Calculated properties

LAK on r²SCAN geometries run on amorphous InGaZnO4 generated with a cooling rate of 270 K/ps, O atom (bonded to 2 In, 1 Ga and 1 Zn; 3.39 Å from the defect) at an O vacancy holding one H (charge -1; as H on metal; the missing O was bonded to 2 In and 2 Zn; nearest metals Zn at 1.7 Å, Zn at 1.9 Å, In at 2.7 Å, In at 2.7 Å and Ga at 3.2 Å) (remark: such values missed their lab check; a learned potential made the glass; metals trap two of the electrons, and in HSE06 such forms are almost never as stable as charge +1; includes a lasting rearrangement of the glass) finished: electric quadrupole coupling constant C_Q of the O-17 nucleus = -1.96 MHz